[HSE06] SrYPd2 [Pm, #6] (remark: doubtful: it includes the strain energy of another functional's geometry): energy of mixing from YPd and SrPd in the Cmcm structure = 64.89 meV/atom